DFT results

4H-CSi (P6_3mc), oxygen-magnesium pair (OC–MgSi), lowest-energy structure taken separately for each charge by r²SCAN (remark: not checked against measurements) => relaxation volume in charge state 0 4.2 Å^3, dE_f/dε for biaxial strain in the (001) plane, tension positive, q = 0 -133 meV/%, strain derivative of the defect formation energy for uniaxial stress along [100] (tensile strain positive), charge state 0, minimum over defect orientations -55 meV/%, strain sensitivity of the defect formation energy under [100] uniaxial tensile stress, signed maximum over orientations (q = 0) -49 meV/%